First-principles data

1. Pb3S2Se2Sn, 2D sheet: WC (remark: doubtful: it includes the strain energy of another functional's geometry) energy of mixing from Sn2SSe and Pb2SSe as such sheets 4.103 meV/atom